Y₂Pt₃Ge₅ [Cmc2₁, No. 36] by r²SCAN → magnetic moment per atom 0.00 μB/atom
chalcopyrite LiGaTe2 [I-42d] by ensemble Monte Carlo (on r2SCAN's valleys corrected by HSE06) → peak drift velocity v_p of electrons 0.29 10⁷ cm/s, E-field to attain 90% of max. electron velocity 190 kV/cm, Monte Carlo electron mobility along the field 32 cm²/(V s), mean electron energy ⟨E⟩ (F = 20 kV/cm) 0.058 eV, average electron velocity over the first 50 nm at 20 kV/cm 0.06 10⁷ cm/s, electron drift velocity under an applied field of 20 kV/cm 0.0614 10⁷ cm/s